First-principles data

According to DFT (r2SCAN), ScHfPt<sub>2</sub>In (P4<sub>2</sub>/mnm) has a net moment of 0.00 μB/atom.
According to hybrid DFT (HSE06), RbAuS (Cmcm) has a calculated band gap of 2.94 eV.